α-cristobalite SiO2(101) with 4.9 single silanols per nm², reaction O-BMe2* + O3 → O-BMe(OOOMe)* (oxidant's insertion; following O-H* + BMe3 → O-BMe2* + CH4; the grafted B is bonded to one O of the surface), 1.63 nm² cell
functional: transition-state theory on r2SCAN+rVV10
remark: not checked against measurements; a barrierless path may exist; a lower path may exist; one determinant describes ozone poorly; other bonds change too
log10 of the gas-surface reaction rate in s⁻¹ per free site at a reactant gas pressure of 1 Torr and 100 °C: 2.8
log10 of the gas-surface reaction rate in s⁻¹ per free site at a reactant gas pressure of 1 Torr and 200 °C: 2.6
log10 of the gas-surface reaction rate in s⁻¹ per free site at a reactant gas pressure of 1 Torr and 300 °C: 2.5
log10 of the gas-surface reaction rate in s⁻¹ per free site at a reactant gas pressure of 1 Torr and 400 °C: 2.4
log10 of the rate constant in s⁻¹ from the adsorbed state at 100 °C: 8.6
log10 of the rate constant in s⁻¹ from the adsorbed state at 200 °C: 9.1